Calculated properties

VRh8(110) surface [I4/mmm], 11.3 Å thick layer | r2SCAN+SOC | surface energy 2.47 J/m2
Y6C2PS3(010) surface [C2/m], 5.6 Å thick layer | r2SCAN+SOC | density of states within about 0.2 eV of the Fermi level 0.271 states/eV per atom
Sr3In4Ge2 [C2/m] | SG4 | density of states within about 0.2 eV of the Fermi level 0.270 states/eV per atom
Ti2RuSi2 [P4/mbm] | PET-MAD-S 1.6 (machine-learned potential) | elastic constant C44 117.5 GPa | Poisson's ratio (Hill average) 0.255 | longitudinal speed of sound in a polycrystal 6.863 km/s | transverse speed of sound in a polycrystal 3.934 km/s | elastic Debye temperature 534.9 K
LiCd2GaSe4 [I-4], Na atom occupying a Li lattice site, 1 of 4 replaced | r²SCAN | lattice constant a 5.932 Å | lattice constant c 11.98 Å | mean distance from the doped site to its 4 nearest neighbours 2.717 Å | change in volume per atom 2.019 %
HfZr3Ti4N4 [Pm], neutral N vacancy (next to 5 Ti and 1 Zr), 24-atom cell, from the pure elements | r2SCAN+rVV10 | formation energy 4.52 eV
BaAl4 [I4/mmm], K substituting for Ba, 20% K | MS2 | density of states within about 0.4 eV of the Fermi level 0.239 states/eV per atom
In3Al3NP5 [P3m1], Si substituting for Al (site 1 of 3), 1 in 9 | HSE06 | theoretical gap between filled and empty levels 0.000 eV
Pd5Ni(110) surface [P4/mmm], 7.7 Å thick layer | LDA (remark: doubtful: it includes the strain energy of another functional's geometry) | surface energy 2.30 J/m2
A15 V3Au [Pm-3n], Ge substituting for Au, 1 in 8 | r²SCAN | substitution energy -1.63 eV
BiIn3S6(010) surface [P21/m], 7.7 Å thick layer | HSE06 | theoretical band gap 2.18 eV
YbZn2As2(11-20) surface [P-3m1], 6.2 Å thick layer | r2SCAN+SOC (remark: doubtful) | work function 3.61 eV
Mg2ZnO3 [Cmmm] | N12-SX | theoretical band gap 4.04 eV
Zr3Ti4NiSi8 [Pm], neutral vacant Si site (site 1 of 8), 32-atom cell, chemical potentials of the pure elements | HSE06 (remark: doubtful: it includes the strain energy of another functional's geometry) | formation energy 3.15 eV
AgSnF6 [P-1], neutral vacant Ag site, 32-atom cell, chemical potentials of the pure elements | r²SCAN | formation energy 4.26 eV
ordered Pd3Te0.5Se3.5 [Cm] | rVV10 | theoretical band gap 0.00 eV